Simulation summary

compound	space group	case	theory	substitution energy [eV]
orthorhombic indium monoselenide	Pmmn	Sn_In (6-fold site), 1 in 12	r2SCAN+rVV10	0.34